At the r²SCAN level, iron at an interstitial site in ferroelectric lithium niobate shows a QTAIM charge of the Fe atom with the defect in the +6 charge state of 1.95 e and a QTAIM charge of the Fe atom with the defect in the -2 charge state of 1.09 e.